Formula	Symmetry	System	Theory	Remark	Result
gas-phase protolytic ligand exchange between Al(CH3)2Cl and CH3CH(CH3)OH forming Al(CH3CH(CH3)O)(CH3)Cl and CH4	-	-	transition-state theory with Eckart tunneling on r2SCAN-D4//ωB97X-D3(BJ)	the same calculation in ωB97M-V missed its lab check on rates; overstated, as the saddle lies below the reactants	log10 of the bimolecular rate constant in cm³/(molecule·s) at 100 °C (high-pressure limit) -10.1; log10 of the bimolecular rate constant in cm³/(molecule·s) at 200 °C (high-pressure limit) -11.2; log10 of the bimolecular rate constant in cm³/(molecule·s) at 300 °C (high-pressure limit) -11.9; log10 of the bimolecular rate constant in cm³/(molecule·s) at 400 °C (high-pressure limit) -12.4
Ti2AlC	#194	N interstitial (N_i), p(NH3) = p(H2) = 1 bar, assuming no compound formation	r2SCAN+rVV10 on rescaled r2SCAN geometries	not checked against measurements; beyond the dilute limit, so only a formal value	base-10 logarithm of the solid solubility of nitrogen at 100 °C in atoms per matrix atom 13.1; base-10 logarithm of the solid solubility of nitrogen at 400 °C in atoms per matrix atom 7.5; base-10 logarithm of the solid solubility of nitrogen at 800 °C in atoms per matrix atom 5.2
crystalline germanium (Fd-3m) doped to 1.4×10²¹ cm⁻³ with substitutional magnesium (3.12 atomic percent)	-	periodic array of neutral dopants, at the undoped r2SCAN lattice, conduction band edge taken at L	r2SCAN meta-GGA	the same calculation in HSE06 missed its lab check	relative change in the optical effective mass due to spin-orbit coupling for the undoped host at the same hole density in the rigid-band approximation 7 %
hydroxylated monoclinic ZrO2(-111) with terminal OH at 2.3, bridging OH at 2.3 and H2O at 2.3 per nm²	-	etch step HBr(g) → Br (on 1 Zr) + H (on 1 O) (HBr splitting its H-Br bond, starting over Zr and O), 1.33 nm² slab model	r2SCAN+rVV10	-	Δμ_z per cell (surface with adsorbed products − initial surface, z pointing out of the surface) -0.26 e Å
zircon-type ZrSiO4	-	Mo hopping between interstitial positions, path: the lowest for long-range travel along one line, charge +2	r2SCAN meta-GGA	the supercell may bias an open shell's anisotropy; not checked against measurements	dE_m/dε for in-plane biaxial strain, (001) plane (ε > 0 in tension) -136 meV/%; minimum strain derivative of the migration barrier over orientations, uniaxial stress along [100] (tensile strain positive) -74 meV/%; max. dE_m/dε over orientations (uniaxial stress ∥ [100], tensile ε > 0) -56 meV/%
the gas-phase ligand exchange WHF5 + BH3 → WH2F4 + BH2F	-	-	ωB97X-D3(BJ)	-	entropy of reaction at 298 K and 1 bar 5.1 J/(mol K); ΔZPE of reaction 6.3 kJ mol⁻¹
atomic C on the ferromagnetic Ni(111) surface	-	2.1 C atoms/nm², most stable site	RPBE on rescaled rev-vdW-DF2 geometries	the same calculation in rev-vdW-DF2 missed its lab check on pure metals	C adatom binding energy (gas reference: CH4 − 2 H2, exothermic negative) 2.36 eV
clean β-Ga2O3(010) surface	-	F atom (in F4Mo; bonded to Mo, and to Ga of the surface; F-Mo 1.99 Å, F-surface Ga 1.94 Å) of reacted MoF6 (split into F4Mo (on Ga and O) and 2 × F (on Ga)), adsorbed at a surface density of 0.73 × 10¹⁴ per cm²	PBEsol ΔSCF on r2SCAN+rVV10 geometries	not checked against measurements; the surface is metastable, as it has a lower form; other products may be lower; less sure, as electrons probably drifted into a level that the hole pulls down	F 1s binding energy shift relative to F bonded to Mo in gas-phase MoF6 -1.45 eV
amorphous In-Zn oxide (In:Zn = 1:3)	-	O atom (bonded to 1 In and 3 Zn; 3.15 Å from the defect) at interstitial H (charge +1; as a hydroxyl; nearest metals Zn at 2.4 Å, Zn at 2.5 Å, In at 2.6 Å, In at 2.7 Å and In at 2.7 Å)	r2SCAN meta-GGA	not checked against measurements; a learned potential made the glass; without the cell's charged background, about 0.2 eV higher per unit of positive charge; with the core hole its sign may differ	initial-state contribution to the O 1s binding energy shift from the average over O atoms in the defect-free film -0.05 eV; O 1s binding energy shift in the initial-state approximation, relative to the same atom without the defect 0.06 eV
SiH2Cl2 on O-precovered Pt(111) (quarter monolayer, fcc hollows, 2×2 periodicity)	-	0.94 intact molecules per nm²	r2SCAN+rVV10	at best metastable, as a reacted form is lower in r2SCAN+rVV10	net QTAIM charge of the adsorbate 0.12 e; ΔΦ_ads -0.46 eV
the reaction Rh(C2H4)* → Rh* + C2H4* on Rh(100)	-	-	r2SCAN+rVV10//rev-vdW-DF2	the same calculation in rev-vdW-DF2 missed its lab check; an earlier saddle may be higher	activation energy from the adsorbed reactant 0.32 eV
amorphous oxide of In and Ga in the atomic ratio 1:1	-	In atom (with a share of the trapped electrons; neighbours O at 2.11, 2.14, 2.28, 2.29 and 2.47 Å; nearest metal Ga at 2.69 Å; 2.0 Å from the defect) at an O vacancy holding one H (charge -1; as H on metal; the missing O was bonded to 3 In and 1 Ga; nearest metals Ga at 1.7 Å, In at 2.0 Å, In at 2.4 Å, In at 2.7 Å and In at 2.9 Å)	r2SCAN meta-GGA	a learned potential made the glass; the structure isn't a minimum in HSE06; it may ionize in a larger cell; metals trap two of the electrons, and in HSE06 such forms are almost never as stable as charge +1	increase in s-electron count within the atomic sphere relative to the same atom without the defect 0.09
amorphous Si2N2O with NH2, OH and NH surface densities of 1.7, 3.4 and 3.4 nm⁻², respectively	-	etch step (*NH)2(*O)Si(OH) + H2O(g) → (*NH)2Si(OH)2 + *OH (H2O breaking the Si-O back bond), attack on the 1.66 Å bond of the Si with pre-reaction bonds to O (1.62, 1.66 Å) and N (1.70, 1.73 Å), in a cell of 1.18 nm²	r2SCAN+rVV10	its edge-sharing tetrahedra may be unusually reactive; one patch of a glass that a learned potential made; one site of one small amorphous model; the surface is metastable, as it has a lower form	ΔZPE_rxn (separated reactants → product) 0.09 eV
Co(0001) (clean surface)	-	C atom (in C2H6Al; bonded to 3 H and Al; C-Al 2.02 Å) of the adsorbed product of the step AlHMe2 → AlMe2* + H*, adsorbed at a surface density of 1.19 × 10¹⁴ per cm²	r2SCAN+rVV10	the product may have lower forms	r(C-H) 1.10 angstrom; perpendicular height above the outermost heavy atom of the adsorbate-free substrate 2.6 angstrom
amorphous In-Ga-Zn oxide (In:Ga:Zn = 4:1:1)	-	O atom (neighbours In at 2.03 Å (which has 5 O), In at 2.11 Å (5 O), In at 2.19 Å (4 O); 2.59 Å from the defect) at an O vacancy (charge +2; the missing O was bonded to 3 In; nearest metals In at 2.3 Å, In at 2.5 Å, In at 2.8 Å, In at 3.0 Å and In at 3.1 Å)	LAK on r2SCAN geometries	such values missed their lab check; a learned potential made the glass	¹⁷O quadrupolar coupling constant C_Q 4.40 MHz; EFG asymmetry parameter η 0.51
α-cristobalite SiO2(101) at 4.9 NH2/nm²	-	etch step (*O)2SiF2 + HF(g) + H2O(g) → (*O)SiF3 + *OH + H2O(g) (HF breaking the Si-O back bond, with H2O as the proton's relay; once the site has reacted with 1 HF), 1.63 nm² slab model	transition-state theory on rev-vdW-DF2//r2SCAN+rVV10	r2SCAN+rVV10 missed its lab check on barriers; the surface is metastable, as it has a lower form	log10 of the forward rate constant (s⁻¹) at 25 °C, starting from the adsorbed reactant -9.0; log10 of the forward rate constant (s⁻¹) at 250 °C, starting from the adsorbed reactant -0.5; log10 of the forward rate constant (s⁻¹) at 600 °C, starting from the adsorbed reactant 4.0
the gas-phase ion-pair formation e⁻ + Zr(NHtBu)(OMe)3 → Zr(NHtBu)(OMe)2⁺ (rearranged) + OCH3⁻ + e⁻	-	-	PBE0-D3(BJ)//ωB97X-D3(BJ)	not checked against measurements	reaction threshold energy from thermochemistry at 0 K 8.80 eV
Si0.5Ge0.5(100) with OH on the Si end and H on the Ge end of every dimer, alternating sides along the dimer row	-	reaction O-H* + ZnEt2 → O-ZnEt* + C2H6 (first ligand exchange), lateral cell area of 1.22 nm²	transition-state theory on rev-vdW-DF2//r2SCAN+rVV10	r2SCAN+rVV10 missed its lab check on barriers; one random arrangement of the alloy	base-10 logarithm of the rate constant (s⁻¹) at 300 °C, with the adsorbed state as the initial state 6.8; base-10 logarithm of the rate constant (s⁻¹) at 400 °C, with the adsorbed state as the initial state 7.7
dissociative attachment of an electron to the isolated 1:1 pyridine adduct of TiCl4 to give the TiCl4⁻ anion and free pyridine	-	py: pyridine	B2GP-PLYP-D3(BJ)//ωB97X-D3(BJ)	not checked against measurements	reaction threshold energy from thermochemistry at 0 K -1.91 eV
bixbyite indium oxide	-	In-site Tc (TcIn), charge +3, spin 1/2, on the In site with 6 O at a mean 2.19 Å, about C2 symmetry, nucleus: In with 6 O at 2.10 to 2.39 Å, 3.92 Å from the atom with the most spin, mean of 2 alike	r2SCAN on HSE06 geometries	-	site spin magnetisation (Voronoi-cell integration) 0.001 electrons
Al2O3/GaN(0001) stack	-	O atom (bonded to 1 H at 0.98 Å, 2 Al at 1.97 to 2.08 Å and 1 Ga at 1.98 Å; bonded to the added H; 0.8 Å into the amorphous Al2O3 from the interface at the Ga face (0001) of GaN) at an O vacancy with added 2 H (charge +2; 0.9 Å into the amorphous Al2O3 from the interface at the Ga face (0001) of GaN) in a stack	r2SCAN ΔSCF on HSE06 geometries	atoms' shifts narrowly missed their lab check; one small model of the interface; the glass has partly ordered	O 1s binding energy shift relative to the average inside the defect-free amorphous Al2O3 2.42 eV
La2O3 glass	-	reaction La-O + H2 → La-H + H-O of one molecule with one La-O bond, one representative bond of length 2.86 Å between the attacked La (bound to 8 O) and the departing O (bound to 4 La, at 92°, 93° and 159° to the bond)	r2SCAN on r2SCAN+rVV10 geometries	the same calculation in r2SCAN+rVV10 missed its lab check on reaction energies; a learned potential made the glass; other bonds change too; the search is unsure in glasses with a metal; the molecule falls apart with no barrier	energy of the product minus that of the free molecule plus the empty glass 0.55 eV
gaseous NbOCl2	-	name: dichlorooxoniobium	binary-encounter-Bethe (BEB) theory on G0W0 levels//ωB97X-D3(BJ)	not checked against measurements	total electron ionization cross section at 70 eV 12.5 Å²; total electron ionization cross section at 100 eV 12.2 Å²; total electron ionization cross section at 200 eV 9.76 Å²; total electron ionization cross section at 500 eV 5.75 Å²; total electron ionization cross section at 1000 eV 3.49 Å²
a shorted capacitor of polar (Pca21) HfO2 (001) between Ti-ended TiN(111) electrodes	-	8 cation planes thick, rock-salt TiN strained to fit the film, abrupt single-domain model, polarization counted from cubic fluorite, with 1 O removed for each outermost cation at its top interface, at the top electrode	PBEsol with a finer k-mesh on r2SCAN+rVV10 geometries	the same calculation in r2SCAN+rVV10 missed its lab check; electrons in the film probably pin an interface's barrier; includes any change in the interface's bonding	ferroelectric modulation of the electron barrier height (polarisation away from minus towards the electrode) 0.80 eV